Calculated properties

At the PBE+D3(BJ) level, a (10-10) slab of wurtzite BP (13.8 Å film) shows an electron affinity of 4.46 eV.